Pb$_{4}$Sr$_{2}$O$_{4}$BrCl$_{3}$ (space group P1), -2% (001) biaxial strain by HSE -> calculated band gap 3.20 eV